| compound | space group | case | method | remark | result |
|---|---|---|---|---|---|
| wurtzite AlN | P63mc | Sc on Al's site next to a vacancy of Al, net spin 2 μB at charge -1 and 1 μB at charge -2 | DD-r2SCAN + one-dimensional multiphonon theory with HSE06 coupling | from an extrapolated curve; other routes probably dominate; such values missed their lab check badly, and real capture can be far faster | direct multiphonon capture cross-section at 300 K (hole capture at charge -2) 6.1e-24 cm² |
| Pd2Si | P-62m | mode I cleavage on (10-10), Fe2P-type structure, cut between atomic planes 1.49 Å apart, with Pd and Si outermost on one side and Pd on the other | r2SCAN | - | rigid separation energy (at a rigid opening of 0.15 Å) 0.111 J/m²; rigid separation energy (at a rigid opening of 0.3 Å) 0.373 J/m²; rigid separation energy (at a rigid opening of 0.45 Å) 0.713 J/m²; rigid separation energy (at a rigid opening of 0.6 Å) 1.079 J/m²; rigid separation energy (at a rigid opening of 0.8 Å) 1.558 J/m²; rigid separation energy (at a rigid opening of 1.05 Å) 2.091 J/m² |
| amorphous multicomponent oxide with In, Ga and Zn cations in a mole ratio of 1:3:6 | - | O atom (bonded to 1 Ga and 2 Zn; 3.29 Å from the defect) at an O vacancy holding one H (charge +1; as H on metal; the missing O was bonded to 4 Zn; nearest metals Zn at 2.0 Å, Zn at 2.0 Å, Zn at 2.9 Å, Zn at 2.9 Å and Zn at 3.3 Å) | LAK on r2SCAN geometries | such values missed their lab check; a learned potential made the glass | quadrupole coupling C_Q of ¹⁷O 3.02 MHz |
| Co | P63/mmc | free-standing 1.19 nm thick (0001) film, 6 atomic layers, with 9.6 H atoms/nm² adsorbed in an ordered layer on the top face, 300 K, current along [11-20] | PBEsol | not checked against measurements; for the clean film: a lower magnetic state may have been missed | ratio to the clean film's ballistic conductance (along the same crystal direction) 0.823 |
| Sn | I4_1/amd | white-tin-type structure, in tension along [001], other stresses relaxed | RPBE | past the first instability in r2SCAN | true tensile stress (at 5% tensile strain) 2.21 GPa; true tensile stress (at 7.5% tensile strain) 2.82 GPa; true tensile stress (at 10% tensile strain) 3.19 GPa; true tensile stress (at 12.5% tensile strain) 3.44 GPa; true tensile stress (at 15% tensile strain) 3.51 GPa; true tensile stress (at 17.5% tensile strain) 3.46 GPa |
| metathesis reaction TaH2Cl3 + SiH4 → TaH3Cl2 + SiH3Cl in the gas phase | - | - | r2SCAN-D4//ωB97X-D3(BJ) | not checked against measurements | reaction enthalpy at 298 K 74.2 kJ/mol |
| RhAl | Pm-3m | vacancy-mediated Os diffusion, on Rh's site, paired with a vacancy of Rh, rich limits set by the pure elements or spontaneous vacancies, ignoring other compounds | RPBE on r2SCAN geometries | the same calculation in r2SCAN missed its lab check; diffusion in real samples may be far faster | activation energy of diffusion with equilibrium vacancies (Rh-rich) 5.88 eV; activation energy of diffusion with equilibrium vacancies (Al-rich) 4.29 eV |
| H_i near the nitrided SiO2/4H-SiC(11-20) interface | - | 2.3 Å into the amorphous SiO2 from interface 1, bonded to 1 N at charge +1, bonded to 1 Si at charge -1 | HSE06 | one site in one model | net spin moment (charge state 0) 1 μB; intrinsic atomic orbital (IAO) charge of the H atom (charge state 0) 0.00 e; largest Hirshfeld spin of one atom, on H (charge state 0) 0.71 μB |
| single Ir adatom on Al(111) with both in-plane lattice constants reduced by 1.5% | - | - | transition-state theory on r2SCAN+rVV10 | not checked against measurements; the prefactor is assumed, and may be tenfold off | rate per path of exchange with a surface atom (25 °C) 870 s⁻¹; rate per path of exchange with a surface atom (100 °C) 100000 s⁻¹; rate per path of exchange with a surface atom (250 °C) 2.6e+07 s⁻¹; rate per path of exchange with a surface atom (400 °C) 6.1e+08 s⁻¹ |
| hydroxylated rutile-SnO2(110) carrying 4.7 terminal OH nm⁻² and 4.7 bridging OH nm⁻² | - | reaction O-H* + O-SnCl3* → (O)2SnCl2* + HCl (later ligand exchange; following O-H* + SnCl4 → O-SnCl3* + HCl; the grafted Sn is bonded to one O and one OH of the surface), 1.29 nm² cell | r2SCAN+rVV10 | this method missed its lab check on barriers; sensitive to the slab's thickness | activation barrier 1.01 eV; reverse barrier (from the adsorbed products) 0.20 eV; overall barrier (largest rise from any state to a later one, desorption included) 1.31 eV |
| inward migration of O at Si-terminated MnP-type RhSi(011) | - | axes b < a < c, the most weakly bound atom of an adsorbed layer of 5.1 O atoms/nm² (4 per cell), with the others left on the surface, from its most stable site on the surface to that up to 2.15 Å deep | rev-vdW-DF2 + harmonic transition-state theory | not checked against measurements; metastable, as a structure with a displaced host atom lies lower; the saddle leads to a state with a displaced host atom | log10 of the rate constant in s⁻¹ (200 °C) -7.1; log10 of the rate constant in s⁻¹ (300 °C) -3.6; log10 of the rate constant in s⁻¹ (400 °C) -1.2 |
| H2 adsorbed at Ru(0001) with 3.1 nm⁻² of pre-adsorbed Me-amd | - | 1.59 nm² cell, Me-amd: N,N'-dimethylacetamidinate | rev-vdW-DF2 | this method missed its lab check on clean surfaces; an adsorbed state may be short-lived; it may split as it lands; the clean surface's cell may differ in width | change in adsorption energy from the clean surface (positive if weaker) 0.18 eV |
| added La atom in a-Nb2O5 | - | charge +3, mean over cells | PBEsol on r2SCAN geometries | not checked against measurements; a learned potential made the glass; a lower path may be missing; the glass settles at the lowest site, which raises the barrier | barrier to migrate 10 Å from its lowest site 2.70 eV |
| gas-phase ion-pair formation e⁻ + NbF5(NMe3) → NbF5⁻ + NMe3⁺ + e⁻ | - | - | r2SCAN-D4//ωB97X-D3(BJ) | not checked against measurements | thermochemical threshold energy at 0 K 7.17 eV |
| Si | - | Br at a substitutional site (Br_Si), charge +2, 1 unpaired electron, no free-carrier scattering, 1e20 defects/cm³ | HSE06 (partly with r2SCAN force constants) + T-matrix and Boltzmann transport | the same calculation in r2SCAN missed its lab check on dopants that give free carriers; leaves out scattering by the defect's spin or reorientation; from a small supercell, whose images affect the defect strongly; rough, as an atom is too loosely held to be harmonic | lattice thermal conductivity at 300 K (free paths limited by boundaries to 20 nm) 12.9 W/(m K); lattice thermal conductivity at 300 K (free paths limited by boundaries to 100 nm) 22.7 W/(m K); lattice thermal conductivity at 300 K (free paths limited by boundaries to 1000 nm) 30.8 W/(m K) |
| 2H-WS2 | P63/mmc | Nb on W's site next to interstitial H, 2H polytype, at the measured lattice, charge 0, atom: Nb with 1 H at 1.90 Å and 6 S at 2.43 to 2.47 Å, part of the defect | r2SCAN ΔSCF | such values missed their lab check, which had only other elements | core-level Nb 3d binding-energy shift (relative to Nb on W's site at charge -1) 0.81 eV; initial-state part of the Nb 3d shift (relative to Nb on W's site at charge -1) 0.77 eV; final-state (screening) part of the Nb 3d shift (relative to Nb on W's site at charge -1) 0.04 eV |